Crystal; Space group; System; Theory; Result
ZrRu5VN7; R3m; -; PBEsol; net moment 0.0 μB/atom
VTe; Cmcm; +2% biaxial strain in the (001) plane; HSE12s; net moment 0.0 μB/atom
FeRu4In5; P4/mmm; at 7.5 GPa; MS-PBEl; net moment 0.3 μB/atom
MnTl2F4; I4/mmm; at the lattice parameters of Cs2MnF4; PBEsol+DMFT; "largest lasting moment of a d shell in the paramagnet 4.908 μB; largest instantaneous moment of a d shell 4.917 μB"